Relaxed structures from a DFT study of MoBr adsorbed on Si-terminated Mo3Si(110) precovered with 17.7 Si per nm²

They can include metastable forms and reference structures, such as a clean host or a free molecule. Learned potentials proposed many of the starting structures, and made any amorphous part.

A slab (BrMo49Si48), relaxed in rev-vdW-DF2 with the first 32 atoms held:
98
Lattice="11.9807 0 0 -3.9936 11.2955 0 0 0 25" pbc="T T F"
Si 5.99 0 6
Si 9.984 1.412 6
Si 1.997 2.824 6
Si 5.99 4.236 6
Si -1.997 5.648 6
Si 1.997 7.06 6
Si 5.99 8.472 6
Si -1.997 9.884 6
Mo 0.499 0.706 6.865
Mo 3.494 0.706 6.865
Mo -0.499 3.53 6.865
Mo 8.486 3.53 6.865
Mo 4.493 6.354 6.865
Mo 7.488 6.354 6.865
Mo 0.499 9.178 6.865
Mo 3.494 9.178 6.865
Mo 7.987 0.706 7.729
Mo 5.99 2.118 7.729
Mo 3.994 3.53 7.729
Mo 1.997 4.942 7.729
Mo 0 6.354 7.729
Mo -1.997 7.766 7.729
Mo 7.987 9.178 7.729
Mo 5.99 10.589 7.729
Mo 1.498 2.118 8.594
Mo 10.483 2.118 8.594
Mo 6.489 4.942 8.594
Mo 9.485 4.942 8.594
Mo 2.496 7.766 8.594
Mo 5.491 7.766 8.594
Mo -1.498 10.589 8.594
Mo 1.498 10.589 8.594
Si 0.004 8.477 9.428
Si 3.992 9.861 9.428
Si 0.02 0.012 9.467
Si 3.97 1.403 9.464
Si 7.994 2.855 9.459
Si 0.001 4.235 9.457
Si 4.013 5.654 9.46
Si 7.972 7.04 9.47
Mo 9.465 0.68 10.268
Mo 6.529 0.768 10.291
Mo 5.458 3.463 10.311
Mo 2.534 3.58 10.317
Mo 1.474 6.285 10.306
Mo -1.476 6.398 10.298
Mo -2.545 9.137 10.312
Mo 6.531 9.213 10.302
Mo 2.001 9.203 11.119
Mo -0.001 10.596 11.132
Mo 1.983 0.683 11.234
Mo 0.024 2.154 11.154
Mo 10.017 3.538 11.184
Mo 7.999 4.917 11.206
Mo 6.004 6.332 11.223
Mo 4.001 7.735 11.18
Mo -0.454 7.877 12.043
Mo 4.479 10.501 12.041
Mo 4.434 1.992 12.222
Mo 7.58 2.15 12.22
Mo 3.56 5.023 12.208
Mo 8.423 7.649 12.167
Mo 7.523 10.707 12.217
Mo 0.448 4.926 12.302
Si 1.913 7.077 12.644
Si 6.1 0.016 12.695
Si 9.955 1.347 12.694
Si 2.053 2.895 12.716
Si 5.939 4.106 12.745
Si -1.925 5.721 12.725
Si 6.083 8.542 12.721
Si -2.083 9.743 12.734
Si 3.367 8.903 13.449
Si 0.686 9.502 13.514
Si 3.25 0.336 13.635
Si 0.437 1.279 13.651
Si -0.983 3.336 13.72
Si 8.628 3.861 13.718
Si 7.308 5.94 13.705
Si 4.859 6.571 13.658
Si 8.128 0.651 14.285
Si -1.771 7.516 14.327
Si 5.931 2.05 14.41
Si 3.923 3.53 14.382
Si 2.247 5.396 14.363
Si 5.908 10.426 14.358
Si -3.584 10.144 14.634
Mo 0.664 7.272 14.8
Si 8.028 7.792 15.128
Si 1.712 2.817 15.211
Si 2.064 10.944 15.205
Si 0.099 4.75 15.282
Si 6.06 4.326 15.353
Si 5.399 8.21 15.38
Si 2.007 0.361 15.708
Si 2.854 8.563 15.711
Si -0.089 9.808 15.846
Br 0.097 7.829 17.472

A slab (BrMo49Si48), relaxed in rev-vdW-DF2 with the first 32 atoms held:
98
Lattice="11.9807 0 0 -3.9936 11.2955 0 0 0 25" pbc="T T F"
Si 5.99 0 6
Si 9.984 1.412 6
Si 1.997 2.824 6
Si 5.99 4.236 6
Si -1.997 5.648 6
Si 1.997 7.06 6
Si 5.99 8.472 6
Si -1.997 9.884 6
Mo 0.499 0.706 6.865
Mo 3.494 0.706 6.865
Mo -0.499 3.53 6.865
Mo 8.486 3.53 6.865
Mo 4.493 6.354 6.865
Mo 7.488 6.354 6.865
Mo 0.499 9.178 6.865
Mo 3.494 9.178 6.865
Mo 7.987 0.706 7.729
Mo 5.99 2.118 7.729
Mo 3.994 3.53 7.729
Mo 1.997 4.942 7.729
Mo 0 6.354 7.729
Mo -1.997 7.766 7.729
Mo 7.987 9.178 7.729
Mo 5.99 10.589 7.729
Mo 1.498 2.118 8.594
Mo 10.483 2.118 8.594
Mo 6.489 4.942 8.594
Mo 9.485 4.942 8.594
Mo 2.496 7.766 8.594
Mo 5.491 7.766 8.594
Mo -1.498 10.589 8.594
Mo 1.498 10.589 8.594
Si 8.001 2.834 9.448
Si 0.001 4.234 9.45
Si 7.973 7.039 9.438
Si 3.986 9.864 9.45
Si 0.006 0.013 9.476
Si 3.972 1.395 9.479
Si 4.006 5.655 9.453
Si 0.005 8.492 9.465
Mo 9.466 0.657 10.298
Mo 6.52 0.751 10.284
Mo 5.458 3.466 10.29
Mo 2.539 3.581 10.305
Mo 1.463 6.311 10.301
Mo -1.461 6.414 10.291
Mo -2.537 9.154 10.291
Mo 6.52 9.217 10.309
Mo 1.976 0.711 11.23
Mo 0.01 2.147 11.161
Mo 10.013 3.544 11.161
Mo 7.987 4.907 11.155
Mo 5.983 6.339 11.185
Mo 3.984 7.741 11.181
Mo 1.984 9.166 11.172
Mo -0.016 10.597 11.216
Mo 8.387 7.644 12.041
Mo 4.443 10.444 12.108
Mo 4.467 2.079 12.216
Mo 7.6 2.149 12.177
Mo 0.482 4.883 12.185
Mo 3.558 5.045 12.161
Mo -0.497 7.842 12.177
Mo 7.52 10.695 12.231
Si 6.09 0.105 12.691
Si 9.934 1.302 12.732
Si 2.058 2.952 12.731
Si 5.938 4.143 12.692
Si -1.908 5.727 12.659
Si 1.855 7.033 12.711
Si 6.114 8.527 12.756
Si -2.137 9.679 12.75
Si 3.182 0.443 13.517
Si 0.746 9.59 13.468
Si 0.53 1.218 13.624
Si -0.903 3.244 13.613
Si 7.34 5.91 13.565
Si 4.811 6.643 13.642
Si 3.312 8.826 13.563
Si 8.711 3.823 13.656
Si 8.055 0.501 14.333
Si 6.269 2.304 14.399
Si 4.007 3.859 14.446
Si 2.134 5.363 14.426
Si 5.992 10.386 14.417
Si 8.247 7.866 14.685
Si -1.618 6.68 14.8
Si -3.378 10.281 14.765
Si 1.817 2.567 15.203
Si 0.044 4.671 15.216
Si -0.054 8.347 15.246
Si 1.888 11.054 15.202
Si 6.197 4.574 15.375
Si 2.333 7.631 15.414
Si 5.867 8.06 15.371
Mo 4.161 1.604 15.554
Si -1.071 10.653 15.661
Br 4.647 2.308 17.871

A slab (BrMo49Si48), relaxed in rev-vdW-DF2 with the first 32 atoms held:
98
Lattice="11.9807 0 0 -3.9936 11.2955 0 0 0 25" pbc="T T F"
Si 5.99 0 6
Si 9.984 1.412 6
Si 1.997 2.824 6
Si 5.99 4.236 6
Si -1.997 5.648 6
Si 1.997 7.06 6
Si 5.99 8.472 6
Si -1.997 9.884 6
Mo 0.499 0.706 6.865
Mo 3.494 0.706 6.865
Mo -0.499 3.53 6.865
Mo 8.486 3.53 6.865
Mo 4.493 6.354 6.865
Mo 7.488 6.354 6.865
Mo 0.499 9.178 6.865
Mo 3.494 9.178 6.865
Mo 7.987 0.706 7.729
Mo 5.99 2.118 7.729
Mo 3.994 3.53 7.729
Mo 1.997 4.942 7.729
Mo 0 6.354 7.729
Mo -1.997 7.766 7.729
Mo 7.987 9.178 7.729
Mo 5.99 10.589 7.729
Mo 1.498 2.118 8.594
Mo 10.483 2.118 8.594
Mo 6.489 4.942 8.594
Mo 9.485 4.942 8.594
Mo 2.496 7.766 8.594
Mo 5.491 7.766 8.594
Mo -1.498 10.589 8.594
Mo 1.498 10.589 8.594
Si 0.011 0.008 9.463
Si 3.97 1.395 9.467
Si 8.004 2.847 9.456
Si -0.004 4.235 9.454
Si 4.007 5.659 9.451
Si 7.981 7.035 9.454
Si 0.007 8.491 9.47
Si 3.978 9.866 9.457
Mo 9.454 0.657 10.294
Mo 6.524 0.76 10.283
Mo 5.458 3.468 10.286
Mo 2.539 3.577 10.298
Mo 1.471 6.314 10.3
Mo -1.453 6.409 10.305
Mo -2.533 9.138 10.292
Mo 6.51 9.209 10.291
Mo 0.012 2.14 11.147
Mo 1.975 0.694 11.229
Mo 10.008 3.54 11.189
Mo 8 4.921 11.191
Mo 6.004 6.331 11.193
Mo 4.006 7.746 11.188
Mo 1.998 9.166 11.185
Mo -0.002 10.6 11.179
Mo 8.402 7.655 12.08
Mo 4.415 2.043 12.193
Mo 7.586 2.144 12.193
Mo 0.475 4.89 12.179
Mo 3.552 5.052 12.159
Mo -0.5 7.866 12.207
Mo 4.463 10.45 12.154
Mo 7.538 10.672 12.173
Si 6.099 0.105 12.682
Si 9.977 1.298 12.694
Si 2.028 2.934 12.718
Si 5.936 4.093 12.705
Si -1.899 5.739 12.687
Si 1.877 7.068 12.693
Si 6.09 8.514 12.733
Si -2.115 9.758 12.692
Si 0.62 9.695 13.48
Si -0.844 3.188 13.615
Si 7.29 5.867 13.61
Si 4.833 6.595 13.616
Si 3.154 0.562 13.739
Si 0.608 1.119 13.668
Si 8.719 3.795 13.693
Si 3.137 9.008 13.658
Si 2.178 5.387 14.327
Si 8.265 0.787 14.393
Si 5.948 2.056 14.358
Si 3.965 3.63 14.355
Si 5.877 10.339 14.382
Si 8.31 10.145 14.63
Si -1.721 6.665 14.837
Si 8.134 7.764 14.785
Si 0.107 8.068 15.102
Si 1.832 2.771 15.196
Si 0.114 4.647 15.191
Si 2.112 11.024 15.169
Si 6.101 4.32 15.338
Si 5.743 8.041 15.375
Si 2.457 7.508 15.451
Si -0.19 10.424 15.748
Mo 1.718 0.411 15.855
Br 0.728 0.66 18.067

A slab (BrMo49Si48), relaxed in rev-vdW-DF2 with the first 32 atoms held:
98
Lattice="11.9807 0 0 -3.9936 11.2955 0 0 0 25" pbc="T T F"
Si 5.99 0 6
Si 9.984 1.412 6
Si 1.997 2.824 6
Si 5.99 4.236 6
Si -1.997 5.648 6
Si 1.997 7.06 6
Si 5.99 8.472 6
Si -1.997 9.884 6
Mo 0.499 0.706 6.865
Mo 3.494 0.706 6.865
Mo -0.499 3.53 6.865
Mo 8.486 3.53 6.865
Mo 4.493 6.354 6.865
Mo 7.488 6.354 6.865
Mo 0.499 9.178 6.865
Mo 3.494 9.178 6.865
Mo 7.987 0.706 7.729
Mo 5.99 2.118 7.729
Mo 3.994 3.53 7.729
Mo 1.997 4.942 7.729
Mo 0 6.354 7.729
Mo -1.997 7.766 7.729
Mo 7.987 9.178 7.729
Mo 5.99 10.589 7.729
Mo 1.498 2.118 8.594
Mo 10.483 2.118 8.594
Mo 6.489 4.942 8.594
Mo 9.485 4.942 8.594
Mo 2.496 7.766 8.594
Mo 5.491 7.766 8.594
Mo -1.498 10.589 8.594
Mo 1.498 10.589 8.594
Si -0.004 4.227 9.448
Si 0.007 0.017 9.462
Si 3.972 1.406 9.46
Si 8.001 2.85 9.452
Si 4.011 5.656 9.468
Si 7.974 7.047 9.468
Si 0.011 8.49 9.452
Si 3.993 9.861 9.459
Mo 9.459 0.657 10.303
Mo 6.526 0.76 10.266
Mo 5.457 3.484 10.293
Mo 2.525 3.579 10.312
Mo 1.477 6.3 10.28
Mo -1.456 6.414 10.28
Mo -2.547 9.139 10.298
Mo 6.524 9.219 10.31
Mo 1.977 0.7 11.208
Mo 0.003 2.139 11.184
Mo 10 3.548 11.163
Mo 8.004 4.957 11.201
Mo 6.005 6.34 11.215
Mo 4.005 7.747 11.21
Mo 2.005 9.192 11.172
Mo -0.007 10.605 11.156
Mo 7.566 2.18 12.135
Mo 0.456 4.861 12.148
Mo -0.451 7.842 12.1
Mo 4.41 2.047 12.181
Mo 3.534 5.031 12.191
Mo 8.449 7.733 12.188
Mo 4.452 10.498 12.153
Mo 7.548 10.687 12.197
Si 6.065 0.127 12.662
Si 9.936 1.301 12.717
Si 5.906 4.108 12.73
Si -1.909 5.772 12.662
Si 1.855 7.004 12.654
Si 6.106 8.525 12.739
Si -1.991 9.769 12.69
Si 2.013 2.951 12.769
Si 0.754 9.586 13.44
Si 3.301 8.813 13.512
Si 3.216 0.441 13.592
Si 0.583 1.15 13.641
Si -0.903 3.201 13.598
Si 7.321 5.867 13.597
Si 4.852 6.547 13.619
Si 8.703 3.798 13.662
Si 8.066 0.807 14.29
Si 6.144 10.505 14.347
Si 5.91 2.091 14.353
Si 3.841 3.573 14.424
Si 2.385 5.604 14.524
Si 8.402 9.509 14.464
Si -1.379 6.36 14.863
Si 0.317 4.58 15.036
Si 8.239 7.3 15.208
Si 5.726 8.092 15.219
Si -0.108 8.293 15.155
Si 1.811 11.084 15.185
Si 1.727 2.509 15.346
Si 6.045 4.321 15.337
Si 2.338 7.912 15.533
Si -1.47 10.375 15.465
Mo 4.079 10.021 15.577
Br 4.3 10.39 18.003
